Calculated properties

amorphous ternary oxide containing gallium and zinc in a mole ratio of 1 to 1, O atom (bonded to 2 Ga and 1 Zn; 2.75 Å from the defect) at interstitial H (charge +1; as a hydroxyl; nearest metals Zn at 2.3 Å, Ga at 2.6 Å, Ga at 2.6 Å, Zn at 2.6 Å and Zn at 2.7 Å) / DFT-r2SCAN (remark: such values missed their lab check; a learned potential made the glass) / oxygen-17 quadrupolar coupling C_Q: 3.83 MHz / electric field gradient asymmetry parameter: 0.40
amorphous ternary oxide containing gallium and zinc in a mole ratio of 1 to 2, O atom (bonded to 1 Ga and 2 Zn; 3.81 Å from the defect) at an O vacancy holding two H (charge 0; as two H on metals; the missing O was bonded to 1 Ga and 3 Zn; nearest metals Ga at 1.8 Å, Zn at 2.1 Å, Zn at 2.2 Å, Zn at 3.1 Å and Zn at 3.2 Å) / LAK on r²SCAN geometries (remark: such values missed their lab check; a learned potential made the glass; includes a lasting rearrangement of the glass) / oxygen-17 quadrupolar coupling C_Q: 3.89 MHz
InGaZnO4 (R3m) with La on 11.1% of the In sites (1.4×10²¹ cm⁻³), crystal with Ga and Zn in separate layers, periodic array of neutral dopants, at the undoped r2SCAN lattice, no spin-orbit coupling / DFT-r2SCAN (remark: not checked against measurements) / doping-induced valence band edge shift (aligned at the host cores): 0.007 eV / Bloch character retained by the valence band edge: 97 % / projection of the VBM state onto La: 0.1 % / change in CBM energy due to doping, with the host atom cores as reference: 0.166 eV / Bloch spectral weight of the CB edge: 93 % / La share of the CB edge: 0.4 %
diffusion of the pair of substitutional S and a vacancy on Ti sites along the (011) twin boundary in C54 TiSi2, axes labelled shortest to longest as a, b, c / DFT-PBEsol (remark: not checked against measurements; the defect's lowest form includes an antisite, and might come apart) / energy of the defect at the boundary minus that of the same defect in bulk TiSi2: -0.50 eV
breaking of the Si-Ge bond in a cluster model of SiGe, SiH2F-GeH3, on reaction with F⁻ in the aqueous phase, associative attack at 1 molar etchant, with 3 more water molecules included explicitly / r²SCAN-D4/SMD//B3LYP-D4 (remark: this method missed its lab check; no saddle was found, so a constrained structure stands in for it) / G_rel of the 3rd TS (Si-O bond-forming step, T = 25 °C, zero at separated reactants): 32.9 kJ mol⁻¹
ZnF2(110) with one added ZnF2 unit, ligand transfer F* + BCl3 → Cl* + BFCl2, which hands Cl to the added Zn atom (originally bonded to 5 F), 1.65 nm² surface cell / transition-state theory on rev-vdW-DF2//r²SCAN+rVV10 (remark: r2SCAN+rVV10 missed its lab check on barriers; the products lie above the transition state) / log10 of the unimolecular rate constant in s⁻¹ at 150 °C, adsorbed state to transition state: 11.9
cubic calcium difluoride, Na–La complex (Na(Ca)–La(Ca)), lowest-energy structure taken separately for each charge / DD-r²SCAN (remark: the supercell may bias an open shell's anisotropy; not checked against measurements) / lowest of the three principal elastic dipole components, charge +1, Fermi level pinned to the VBM (positive = lattice dilation): 4.4 eV / intermediate principal component of the defect elastic dipole in charge state +1, Fermi energy at the valence-band maximum, positive for a defect that expands the host: 8.1 eV / maximum principal elastic dipole, charge +1, EF − E_VBM = 0 (positive for expansion): 8.8 eV
Al3Cu2 (No. 164), free-standing (0001) nanofilm (thickness 2 nm), atomic layers: 20, termination: Al on Cu (both faces), unrelaxed first interlayer spacing: 0.95 Å, temperature: 300 K, current direction: [1-100] / PBEsol on rescaled r²SCAN geometries (remark: not checked against measurements; run without spin, though it may be magnetic) / ballistic conductance per unit width: 15.8 G₀/nm / conductance per unit cross-section in the ballistic limit: 0.612 ×10¹⁵ S/m² / ratio of ballistic conductance per cross-sectional area to that of the bulk: 1.04 / (σ/τ)/(σ/τ)_bulk at equal constant τ: 0.888
the gas-phase protolysis Ru(Me-amd)2(CO)2 + HN(CH3)2 → Ru(N(CH3)2)(Me-amd)(CO)2 + HMe-amd, HMe-amd: N,N'-dimethylacetamidine, Me-amd: N,N'-dimethylacetamidinate / transition-state theory with Eckart tunneling on r²SCAN-D4//ωB97X-D3(BJ) (ωB97X-V for some structures) (remark: the same calculation in ωB97M-V missed its lab check on rates; in ωB97M-V at 300 °C it's limited by the products' separation, so only an upper bound; overstated, as the saddle lies below the reactants) / log10 k at 100 °C (high-pressure limit, k in cm³ molecule⁻¹ s⁻¹): -21.8 / log10 k at 200 °C (high-pressure limit, k in cm³ molecule⁻¹ s⁻¹): -18.8 / log10 k at 300 °C (high-pressure limit, k in cm³ molecule⁻¹ s⁻¹): -16.8 / log10 k at 400 °C (high-pressure limit, k in cm³ molecule⁻¹ s⁻¹): -15.3
pristine monoclinic HfO2(-111), Zr atom (in C9H17N2Zr; bonded to 2 N and 5 C, and to 2 O of the surface) of the adsorbed product of the step ZrCp(NMe2)3 → Zr(C5H5)(NMe2)2* + NMe2*, at a coverage of 0.76/nm² / r²SCAN+rVV10 (remark: the product may have lower forms) / distance from Zr to its nearest bonded N neighbour: 2.19 angstrom / longest Zr-N bond distance: 2.31 angstrom / distance from Zr to its nearest bonded C neighbour: 2.55 angstrom / longest Zr-C bond distance: 2.56 angstrom / shortest Zr–O_surf bond distance: 1.97 angstrom / longest Zr–O bond length to the surface: 2.29 angstrom
amorphous ternary oxide containing indium and zinc in a mole ratio of 1 to 3, O atom (neighbours Zn at 1.93 Å (which has 4 O), Zn at 2.03 Å (4 O), Zn at 2.11 Å (4 O), In at 2.15 Å (5 O); 2.37 Å from the defect) at an O vacancy with one H 3.5 Å away (charge -1; as H on metal; the missing O was bonded to 1 In and 3 Zn; the metals nearest to the vacant site are Zn at 1.5 Å, Zn at 2.0 Å, Zn at 2.1 Å, In at 2.1 Å and In at 3.5 Å) / HSE06 ΔSCF on r²SCAN geometries (remark: not checked against measurements; a learned potential made the glass; it may ionize in a larger cell; metals trap two of the electrons, and in HSE06 such forms are almost never as stable as charge +1; without the cell's charged background, about 0.2 eV higher per unit of positive charge) / O 1s core-level binding energy shift relative to the O average in the defect-free film: -0.32 eV
clean W(110), surface W atom (bonded to 10 W, and to 2 C and Pt of the adsorbate; 0.1 Å above the adsorbate-free surface's top heavy atom) beside intact adsorbed Pt(MeCp)Me3, at a coverage of 0.88/nm² / r²SCAN on r²SCAN+rVV10 geometries (remark: partly dissociated, with a bond stretched by over 18%; at best metastable, as a reacted form is lower) / ground-state Bader charge of W: 0.43 e / QTAIM charge of W in the presence of the core hole, including the hole's charge: -0.15 e
α-cristobalite SiO2(101) with 4.9 single silanols per nm², band of the C-C stretch of CH bonded to two C and Hf (the higher in wavenumber of 2 such; 2 modes per cell) at the reacting site before the step O-Hf(C5H5)(OH)2* + H2O → O-Hf(OH)3* + CpH (earlier: HfCp(NMe2)3 binds at O-H and loses NMe2 as HNMe2, then H2O replaces the grafted group's NMe2 with OH, releasing HNMe2 (twice)), 1.6 nm² cell / r²SCAN+rVV10 (remark: such values missed their lab check in r2SCAN+rVV10) / mean harmonic wavenumber weighted by IR intensity: 1387 cm-1 / harmonic wavenumber ν̃ of the deuterated analogue (D instead of H): 1357 cm-1
interstitial Cl in amorphous In-Zn-O with an In/Zn atomic ratio of 1/5, EF = E_CBM, μ = ½E(Cl2) / DD-PBE0 (remark: a learned potential made the glass; not checked against measurements) / standard deviation of the formation energy over sites, charge state -1: 0.38 eV
an O vacancy near the interface of amorphous Al2O3 on β-Ga2O3(-201), 3.3 Å into the β-Ga2O3 from interface 1 / DFT-HSE06 (remark: one site in one model; shallow levels aren't counted) / stable charge state at EF = VBM of β-Ga2O3: 2 e / stable defect charge with Fermi energy at the conduction band bottom of β-Ga2O3: 0.00 e
reaction Ru(EtCp)(dmpd)* → Ru(cyclo[C(CH2CH3)CCHCHCH])(dmpd)* + H* on Ru(10-15), dmpd: 2,4-dimethylpentadienyl / optB88-vdW//rev-vdW-DF2 (remark: the same calculation in rev-vdW-DF2 missed its lab check; the barrier may be far too high, as the path may not begin at the reactant's lowest pose; no saddle, as the path falls straight to the products) / barrier along the proposed path, relative to the adsorbed reactant: 0.46 eV / peak energy of the proposed reaction pathway with respect to the gaseous reactant: -3.71 eV
amorphous In-Ga-Zn-O (In:Ga:Zn = 1:3:2), O atom (bonded to 1 In, 1 Ga and 2 Zn at 1.85 to 2.41 Å), undefected host, quenched structure no. 8 / LAK on r²SCAN geometries (remark: such values missed their lab check; a learned potential made the glass) / oxygen-17 quadrupolar coupling C_Q: -2.02 MHz
ionization of [Hf(C2H4NO2)2(OH)2(H2O)] in water to its conjugate base [Hf(C2H4NO2)2(OH)3]⁻ and H⁺, ligand, in any protonation state: glycinate / DLPNO-CCSD(T)/CBS//B3LYP-D4 plus ωB97M-V/SMD solvation with no outer waters and a literature proton hydration energy (remark: the same calculation in ωB97M-V/SMD missed its lab check; the method's mean absolute error on like measurements is 4.4 log units) / pK_a at 25 °C: 6.7
amorphous form of In2O3, In atom (bonded to 5 O; 3.99 Å from the defect) at an O vacancy with one H 2.5 Å away (charge -1; as H on metal; the missing O was bonded to 3 In; the metals nearest to the vacant site are In at 1.7 Å, In at 2.0 Å, In at 2.5 Å, In at 3.3 Å and In at 4.0 Å) / LAK on r²SCAN geometries (remark: such values missed their lab check, which had only other elements; a learned potential made the glass; it may ionize in a larger cell; metals trap two of the electrons, and in HSE06 such forms are almost never as stable as charge +1) / ¹¹⁵In quadrupolar coupling constant C_Q: 116 MHz
Ta2N (P-31m), interstitial Ga / PBEsol on r²SCAN geometries (remark: not checked against measurements; it pushes an atom of N off its site) / E_sol(Ga) vs. bulk Ga: 5.45 eV
RhCl3* + Si* → RhCl2* + SiCl* on Rh(111) predosed to 9.9 Si per nm², surface cell area 1.01 nm² / harmonic transition-state theory on r²SCAN+rVV10//rev-vdW-DF2 (remark: the same calculation in rev-vdW-DF2 missed its lab check on clean surfaces' barriers; a bond is so stretched that an adsorbate may be little more than its pieces; it may split as it lands; the slab's lower magnetic state isn't used; may be too fast, as any rise to the separated fragments isn't counted) / log₁₀(k1/s⁻¹), forward step, per site with θ = 1 for each adsorbed reactant, T = 200 °C: 6.0 / log₁₀(k1/s⁻¹), forward step, per site with θ = 1 for each adsorbed reactant, T = 300 °C: 7.1 / log₁₀(k1/s⁻¹), forward step, per site with θ = 1 for each adsorbed reactant, T = 400 °C: 7.8
clean Si(100)-p(2×2) with buckled dimers, C atom (bonded to N and 2 C; one of 2 alike) of intact adsorbed benzotriazole, at a coverage of 0.85/nm² / PBEsol ΔSCF on r²SCAN+rVV10 geometries (remark: not checked against measurements; less sure, as electrons probably drifted into a level that the hole pulls down) / core-level C 1s binding-energy shift (relative to C bonded to N and 2 C in gaseous benzotriazole, a mean over 2 such atoms): -0.55 eV
gaseous chlorodimethylaluminium (AlMe2Cl), Al atom (bonded to 2 C and Cl), one molecule in free space / all-electron r²SCAN ΔSCF on r²SCAN+rVV10 geometries (remark: its lab check passed, but lacked some of these elements) / Al 2p3/2 chemical shift referenced to the aluminum atom bonded to 3 Cl in the free AlCl3 molecule: -2.12 eV
RuAl (Pm-3m), Os on Al's site / PBEsol on r²SCAN geometries (remark: not checked against measurements) / solution energy of Os relative to bulk Os and bulk Al: 2.11 eV